First-principles data

PBE gives Ga3Al3AsP5 (P1) a maximum distance from Al to its first-shell neighbors of 2.458 angstrom. LDA predicts that Ga5AlP5As (Cm) (biaxial ε_∥ = -1%, (001) plane) has a maximum distance from Al to its first-shell neighbors of 2.465 angstrom and an ε_zz (z normal to the (001) plane) of 0.719 %. PBEsol predicts that ordered In0.5Al0.5Sb (Cm) (biaxial ε_∥ = -0.75%, (010) plane) has a maximum distance from Al to its first-shell neighbors of 2.692 angstrom and an ε_zz (z normal to the (010) plane) of 0.554 %. PBE gives Ti3Ru2Al3 (Pmm2) (+1.6% uniaxial strain along [100]) a maximum distance from Al to its first-shell neighbors of 3.227 angstrom and an average lateral strain of -0.602 %. PBEsol predicts that In2Ga2AlN5 (Imm2) (biaxial ε_∥ = +2%, (001) plane) has a maximum distance from Al to its first-shell neighbors of 1.929 angstrom and an ε_zz (z normal to the (001) plane) of -2.428 %. r2SCAN gives ScAlN2 (Cm) (-0.5% biaxial strain in the (010) plane) a maximum distance from Al to its first-shell neighbors of 1.957 angstrom. PBEsol gives Ga6AlAs6Sb (Cm) (external pressure of 4 GPa) a maximum distance from Al to its first-shell neighbors of 2.564 angstrom and a change in cell volume of -5.098 %. PBE predicts that Ga2AlN3 (Cc) (biaxial ε_∥ = -3%, (001) plane) has a maximum distance from Al to its first-shell neighbors of 1.900 angstrom and an ε_zz (z normal to the (001) plane) of 1.218 %.